Computed values

LDA run on YNi4Cd [F-43m, cubic], biaxially strained by -0.5% in the (001) plane finished: electronic density of states near the Fermi level (within about 0.2 eV) = 0.775 states/eV per atom